With optB88-vdW, we obtain for Al$_3$ZrHfSc (#44) (remark: doubtful: it includes the strain energy of another functional's geometry) an alloy formation enthalpy from the Imma parent compounds ScZr$_2$Al$_3$ and ScHf$_2$Al$_3$ of -0.425 meV/atom.